First-principles data

Q: What does r2SCAN+rVV10 give for K3PdH3 (space group P4/mmm)?
A: The pressure dependence of the mean index of refraction d⟨n⟩/dP is 26.53 10⁻³ per GPa, the maximum stress-optic constant C is 111 per TPa, the maximum acousto-optic figure of merit M<sub>2</sub> for longitudinal waves is 115.83 10⁻¹⁵ s³/kg and the maximum Brillouin figure of merit n⁷p²/(ρv) is 1097.3 10⁻⁹ m² s/kg.

Q: What does r2SCAN give for tetragonal SrCo<sub>2</sub>Ge<sub>2</sub> (strontium cobalt germanide) (space group I4/mmm)?
A: The crystal density is 6.50 g/cm³, the E<sub>hull</sub> (compound itself excluded from the hull) is -19 meV atom⁻¹, the cohesive energy E<sub>c</sub> is 4.16 eV/atom and the DOS at the Fermi level is 0.29 per eV per atom.

Task: estimate the r2SCAN+U result for rhombohedral MgFeO<sub>3</sub> (magnesium iron oxide) (space group R3).
Answer: total magnetic moment per atom 0.8 Bohr magnetons per atom

Q: What does r2SCAN+rVV10, from the Fermi surface give for orthorhombic intermetallic CaZn (space group Cmcm)?
A: The mean free-carrier plasma frequency ω<sub>pl</sub> is 5.05 eV.

Task: estimate the r2SCAN result for cubic intermetallic CaIn<sub>3</sub> (space group Pm-3m).
Answer: width of the spectral range with hyperbolic behavior 0.00 eV, CIELAB chroma 1, lightness in CIE L*a*b* colour space 94, CIE a* 0.00, colour coordinate b* 1 and smallest principal value of ħω_p 7.35 eV

Q: What does HSE06 give for CsRbNb2O6 (space group R3m)?
A: The theoretical energy gap is 4.4 eV.

Q: What does PBEsol give for tetragonal CaTc<sub>2</sub>Si<sub>2</sub> (calcium technetium silicide) (space group I4/mmm)?
A: The ρ(300 K) is 75 μΩ-cm.

Task: estimate the r2SCAN+rVV10 result for alpha-LiBO<sub>2</sub>.
Answer: min. optical phonon freq. 116 1/cm, wavenumber of the highest vibrational mode at the Brillouin zone center with TO–LO splitting 1608 1/cm, summed width of the hyperbolic frequency windows 755 1/cm and lowest polar phonon frequency 356 1/cm